First-principles data

Task: estimate the r2SCAN+rVV10 result for CuPdTe4 [P2/m].
Answer: calculated band gap E_g 0.00 eV

Q: What does HSE06 with spin-orbit coupling give for trigonal Mg2SrSb2 [P-3m1]?
A: The calculated band gap E_g is 1.27 eV.